Hf₃CB₂ (I4/mmm) by DFT (PBEsol) → average DOS within approximately ±0.2 eV of the Fermi level 0.406 states/eV per atom, G_Hill 120.6 GPa, Hill-averaged Young's modulus 300.9 GPa, C11 343.6 GPa, C12 169.2 GPa, C13 77.06 GPa
boron trichloride (BCl₃) (P6₃/m) by DD-r2SCANH → theoretical bandgap 8.9 eV
LaNiGe (I41md) by HSE12s → average volume per atom 21 Å^3/atom
CdHg₂Zn₂Se₅ (R3m) by Stillinger-Weber (force field) → average volume per atom 26 Å^3/atom
NbNiGe (P6₃mc) by WC → average DOS within approximately ±0.2 eV of the Fermi level 0.613 states/eV per atom
ScSnTe (P4/nmm) by DFT-LDA → bulk modulus B 72 GPa
La₂SeSO₆Cl₂ (Pm) by r2SCAN+D3(BJ)-ATM → static εr 9
RuAsSe (P2₁/c), on the lattice of FeAsSe by rMGGAC → theoretical minimum direct band gap 1.349 eV